First-principles data

Q: What does PBEsol give for Sb substituting for Cd in MgCdSi2P4 (space group I-4) (1 in 4)?
A: The calculated electronic gap between occupied and empty levels is 0.000 eV.

Task: estimate the HSE06 result for the O<sub>i</sub>[0] defect in YAgPd<sub>6</sub>O<sub>8</sub> (space group Pm-3, No. 200) (32 atoms per supercell).
Answer: calculated electronic gap between occupied and empty levels 0.000 eV

Task: estimate the GAM result for the V<sub>Bi</sub>[0] defect in CaCuBi (space group Pnma, No. 62) (24 atoms per supercell).
Answer: calculated electronic gap between occupied and empty levels 0.000 eV

Task: estimate the PBE0 result for the Bi<sub>Te</sub> defect (site 7 of 8) in ordered HgS<sub>0.1</sub>Se<sub>0.1</sub>Te<sub>0.8</sub> (space group P1, No. 1) (on 1 of 16 sublattice sites).
Answer: calculated electronic gap between occupied and empty levels 0.000 eV

Q: What does PBEsol give for ordered In<sub>0.5</sub>Ga<sub>0.5</sub>P<sub>0.75</sub>Sb<sub>0.25</sub> (space group P3m1, No. 156) (remark: doubtful)?
A: The calculated electronic gap between occupied and empty levels is 0.000 eV.

Q: What does AM05 give for the V<sub>S</sub>[0] defect in Ca<sub>4</sub>Sb<sub>2</sub>S (space group I-42d, No. 122) (28 atoms per supercell)?
A: The calculated electronic gap between occupied and empty levels is 0.389 eV.

Task: estimate the PBEsol+U result for the N<sub>O</sub> defect (site 2 of 2) in Sc<sub>2</sub>VAlO<sub>6</sub> (space group R3, No. 146) (dopant: N, 16.7%).
Answer: calculated electronic gap between occupied and empty levels 1.310 eV

Q: What does r²SCANh give for the v<sub>O</sub>[0] defect (4-fold site) in SrAlVO<sub>5</sub> (space group C2/c, No. 15) (32 atoms per supercell)?
A: The calculated electronic gap between occupied and empty levels is 1.716 eV, the net μ<sub>spin</sub> per cell is 2 μ_B and the largest on-site spin moment is 1.237 μ_B.

Q: What does HSE06 give for the V<sub>Mo</sub>[0] defect in KFeMo<sub>2</sub>O<sub>8</sub> (space group P-3, No. 147) (36 atoms per supercell)?
A: The calculated electronic gap between occupied and empty levels is 2.647 eV and the largest on-site spin moment is 4.179 μ_B.

Q: What does r²SCAN give for the C<sub>N</sub> defect (next to 3 W and 3 Y) in YWN<sub>2</sub> (space group Pnma, No. 62) (on 1 of 16 sublattice sites)?
A: The calculated electronic gap between occupied and empty levels is 0.000 eV.

Task: estimate the r²SCAN+D3(BJ) result for Se substituting for Te (3-fold site) in Sb4Te3 (space group R-3m) (1 in 12).
Answer: calculated electronic gap between occupied and empty levels 0.000 eV

Task: estimate the HSE06 result for the Pb<sub>i</sub>[0] defect in ordered PbSe<sub>0.5</sub>Te<sub>0.5</sub> (space group Pmmn, No. 59) (32 atoms per supercell).
Answer: calculated electronic gap between occupied and empty levels 0.000 eV